DFT results

RbKNaCl₃ (P2₁/m, #11)
functional: r²SCAN+rVV10
computed least direct gap: 5.22 eV

Cs2NpO2(SO4)2 (P21/c)
functional: hybrid DFT (HSE06)
computed least direct gap: 3.45 eV

BaMg₂Sb₂ (I4/mmm, #139)
functional: hybrid DFT (HSE06)
computed least direct gap: 1.20 eV
computed band gap with spin-orbit coupling: 0.81 eV
computed least direct gap with spin-orbit coupling: 1.08 eV

Ca₂P (I4/mmm, #139)
functional: hybrid DFT (HSE06)
computed least direct gap: 0.29 eV
computed band gap with spin-orbit coupling: 0.29 eV
computed least direct gap with spin-orbit coupling: 0.29 eV